cobalt metal in Fm-3m, (111) slab, 8.0 Å film / PBEsol / density of states within about 0.2 eV of the Fermi level: 0.786 states/eV per atom / spin polarisation near the Fermi level: -61.75 % / largest spin moment on one atom: 1.710 μB / orbital moment of the most magnetic element: 0.072 μB